First-principles data

[revPBE] AuInSn3 (Cc), +0.5% biaxial strain in the (100) plane: volume per atom = 27.4 Å³ per atom
[EAM (force field)] NiAg (R-3m), +1% biaxial strain in the (11-20) plane: volume per atom = 14.7 Å³ per atom